DFT results

Q: What does rev-vdW-DF2 give for *PFO → *PF + *O over Co(0001)?
A: The O-P separation at the saddle point for the dissociating bond is 2.00 Å, the TS imaginary mode frequency with a frozen slab (absolute value) is 308 1/cm, the net atomic Bader charges summed over the adsorbate in the transition state is -0.80 e and the ZPE(TS) − ZPE(reactant state) is -0.04 eV.